transition-state theory on rev-vdW-DF2//r²SCAN+rVV10 predicts that the reaction C5H14NSi* + H2O → SiMe3(NMe2) + OH* at a full inhibitor layer of (dimethylamino)trimethylsilane (bound by SiMe3(NMe2) → SiC5H14N* + ½ H2; 1.9 per nm²) on clean (0001) facet of Ru (A = 1.57 nm², P = 10 Pa) (remark: r2SCAN+rVV10 missed its lab check on layers' densities and losses; the loss may only thin the layer) has a log10 of the net rate per site in s⁻¹, ignoring competing reactions (150 °C) of -4.2, a log10 of the net rate per site in s⁻¹, ignoring competing reactions (250 °C) of -3.1, a log10 of the net rate per site in s⁻¹, ignoring competing reactions (350 °C) of -2.3 and a log10 of the net rate per site in s⁻¹, ignoring competing reactions (450 °C) of -1.7. transition-state theory on HSE06-D3(BJ)//r²SCAN+rVV10 predicts that the reaction MoO2Cl2 → MoO2Cl* + Cl* on clean a-HfO2 surface (A = 1.19 nm², P = 10 Pa) (remark: r2SCAN+rVV10 missed its lab check on sticking probabilities; no saddle was found; one patch of a glass that a learned potential made; the path is probably at a poor site; the product can fall back, so it assumes a further step that takes 1 s) has a log10 of the net rate per site in s⁻¹, ignoring competing reactions (150 °C) of -2.1, a log10 of the net rate per site in s⁻¹, ignoring competing reactions (250 °C) of -1.6, a log10 of the net rate per site in s⁻¹, ignoring competing reactions (350 °C) of -1.2 and a log10 of the net rate per site in s⁻¹, ignoring competing reactions (450 °C) of -0.9. transition-state theory on rev-vdW-DF2//r²SCAN+rVV10 gives the reaction [CH3O3S]* + Mo(CO)6 → [CH3O3S]Mo(CO)5* + CO at a full inhibitor layer of methanesulfonic acid (bound by MeSO3H + OH* → CH3SO3* + H2O; 3.4 per nm²) on amorphous SiO2 with 4.1 OH per nm² (1.45 nm² cell, gas at 10 Pa) (remark: not checked against measurements; one patch of a glass that a learned potential made; the slab has a lower form; with estimated vibrations) a log10 of the net rate per site in s⁻¹, ignoring competing reactions (150 °C) of -13.0, a log10 of the net rate per site in s⁻¹, ignoring competing reactions (250 °C) of -10.5 and a log10 of the net rate per site in s⁻¹, ignoring competing reactions (350 °C) of -8.7. transition-state theory on r²SCAN+rVV10 gives the reaction C3H9Si* + H2 → C3H10Si + H* at a full inhibitor layer of (dimethylamino)trimethylsilane (bound by SiMe3(NMe2) + H* → SiC3H9* + C2H7N; 2.0 per nm²) on β-Si3N4(0001) with 6.0 OH/nm² and 6.0 NH/nm² (A = 1.50 nm², P = 10 Pa) (remark: this method missed its lab check on layers' densities and losses; the slab has a lower form) a log10 of the net rate per site in s⁻¹, ignoring competing reactions (150 °C) of -28.7, a log10 of the net rate per site in s⁻¹, ignoring competing reactions (250 °C) of -22.7, a log10 of the net rate per site in s⁻¹, ignoring competing reactions (350 °C) of -18.6 and a log10 of the net rate per site in s⁻¹, ignoring competing reactions (450 °C) of -15.6. transition-state theory on r²SCAN+rVV10 predicts that the reaction [C2H6N]* + HfCp(OMe)3 → OMe* + [C2H6N]Hf(C5H5)(OMe)2 (HfCp(OMe)3 = (cyclopentadienyl)trimethoxohafnium) at a full inhibitor layer of bis(dimethylamino)dimethylsilane (bound by SiMe2(NMe2)2 → SiC4H12N* + C2H6N*; 1.3 per nm²) on clean (110) facet of W (A = 1.48 nm², P = 10 Pa) (remark: not checked against measurements; a structure isn't fully relaxed; from a constrained structure, not a true saddle; with estimated vibrations) has a log10 of the net rate per site in s⁻¹, ignoring competing reactions (150 °C) of -18.5, a log10 of the net rate per site in s⁻¹, ignoring competing reactions (250 °C) of -16.4 and a log10 of the net rate per site in s⁻¹, ignoring competing reactions (350 °C) of -15.0. transition-state theory on ωB97M-V//r²SCAN+rVV10 predicts that the reaction C3H9Si* + H2 → C3H10Si + H* at a full inhibitor layer of (diethylamino)trimethylsilane (bound by SiMe3(NEt2) + H* → SiC3H9* + C4H11N; 2.7 per nm²) on amorphous Al2O3 surface with an OH density of 7.2 nm⁻² (A = 1.11 nm², P = 10 Pa) (remark: r2SCAN+rVV10 missed its lab check on layers' densities and losses; one patch of a glass that a learned potential made; the slab has a lower form; with estimated vibrations) has a log10 of the net rate per site in s⁻¹, ignoring competing reactions (150 °C) of -25.4, a log10 of the net rate per site in s⁻¹, ignoring competing reactions (250 °C) of -20.0, a log10 of the net rate per site in s⁻¹, ignoring competing reactions (350 °C) of -16.4 and a log10 of the net rate per site in s⁻¹, ignoring competing reactions (450 °C) of -13.8. transition-state theory on rev-vdW-DF2//r²SCAN+rVV10 predicts that the reaction EtI → I* + C2H5* (EtI = iodoethane) on clean (110) facet of Mo (A = 1.12 nm², P = 10 Pa) (remark: this method missed its lab check on sticking probabilities; a lower path may exist; with estimated vibrations) has a log10 of the net rate per site in s⁻¹, ignoring competing reactions (150 °C) of 4.3, a log10 of the net rate per site in s⁻¹, ignoring competing reactions (250 °C) of 4.3, a log10 of the net rate per site in s⁻¹, ignoring competing reactions (350 °C) of 4.2 and a log10 of the net rate per site in s⁻¹, ignoring competing reactions (450 °C) of 4.2.